An O atom (bonded to 1 In and 2 Ga; 3.02 Å from the defect) at interstitial H (charge +1; as a hydroxyl; nearest metals Ga at 2.4 Å, Zn at 2.5 Å, In at 2.7 Å, Ga at 2.8 Å and In at 3.1 Å) in non-crystalline InGaZnO<sub>4</sub> was studied in r2SCAN (remark: not checked against measurements; a learned potential made the glass; without the cell's charged background, about 0.2 eV higher per unit of positive charge; with the core hole its sign may differ), where its initial-state O 1s binding-energy shift (relative to its element's mean in the defect-free film) equals 0.15 eV and its initial-state O 1s binding-energy shift (relative to the same atom without the defect) equals 0.12 eV.